DFT results

inward diffusion of N at the Ir(111) surface, the most weakly bound atom of an adsorbed layer of 5.2 N atoms/nm² (3 per cell), with the others left on the surface, from its most stable site on the surface to that up to 2.15 Å deep | RPBE + harmonic transition-state theory on rescaled rev-vdW-DF2 geometries and vibrations (remark: not checked against measurements; metastable, as a structure with two adatoms bonded lies lower) | log10 of the rate constant in s⁻¹ (200 °C) -11.5 | log10 of the rate constant in s⁻¹ (300 °C) -7.3 | log10 of the rate constant in s⁻¹ (400 °C) -4.3
gas-phase reaction Al(CH3CH(CH3)O)(C2H5)2 → Al(C2H5)2(CH3) + CH3CHO | transition-state theory on ωB97M-V//PBE0-D3(BJ) with Lindemann falloff (remark: this method missed its lab check on main-group rates; the saddle lies below the separated products) | log10 of the rate constant in s⁻¹ (300 °C, in 100 Pa of N2) -1.5
glassy Si4O5N2, reaction Si-N + HF → Si-F + H-N of one molecule with one Si-N bond, one representative 1.71 Å bond, attacked Si coordinated by 1 O and 3 N, leaving N by 3 Si at 113° and 119° to that bond | transition-state theory on r2SCAN+rVV10 (remark: not checked against measurements; a learned potential made the glass; may be several orders of magnitude too high; the attacked bond doesn't fully break; no tunnelling or back reaction) | log10 of the rate constant in s⁻¹ (once the molecule is beside the bond, 25 °C) -12.7 | log10 of the rate per bond in s⁻¹ (in equilibrium with the gas at 1 bar, 25 °C) -12.8
borophosphosilicate glass with three B and two P to 14 Si (modelled as Si28B6P4O75), reaction P-O + NH3 → P-NH2 + H-O of one molecule with one P-O bond, at one 1.58 Å bond picked as typical, with the attacked P bonded to 4 O, and the leaving O to 1 B and 1 P at an angle of 140° to the bond | transition-state theory on r2SCAN+rVV10 (remark: not checked against measurements; the glass is a bond-switching model; other bonds change too; may be several orders of magnitude too high; includes the molecule's move from another atom, where it may react more easily; rough, as the saddle's unstable mode wasn't resolved; no tunnelling or back reaction) | log10 of the rate constant in s⁻¹ (once the molecule is beside the bond, 25 °C) -27.2